## IrS₄Sb (C2/m)
r²SCAN+rVV10 results
iridium electric field gradient (V_zz): -5.11 ×10²¹ V/m²
EFG asymmetry parameter η at the Ir site: 0.92
Ir quadrupolar coupling constant C_Q (absolute value): 101 MHz
frequency of the uppermost Ir NQR line: 57.1 MHz

## EuAuSb (P63/mmc)
r²SCAN+rVV10 results
gold electric field gradient (V_zz): 34.5 ×10²¹ V/m²
EFG asymmetry parameter η at the Au site: 0.00